Calculated properties

Q: What does B2GP-PLYP-D3(BJ)//ωB97X-D3(BJ) give for the gas-phase dissociative ionization e⁻ + SnH3Et → SnH2Et + H⁺ + 2 e⁻ (remark: not checked against measurements)?
A: The thermochemical threshold energy at 0 K is 16.72 eV.

Task: estimate the r²SCAN+rVV10 result for the previously adsorbate-free (110) face of InP loaded with 6.1 HCl per square nanometer (cell area 1.47 nm²) (remark: a rebuilt layer, which a real surface needn't reach; from a provisional projection).
Answer: mean Cl-In ICOHP (added Cl bonded to 1 In) -5.26 eV and mean Cl-In bond order ICOBI (added Cl bonded to 1 In) 0.78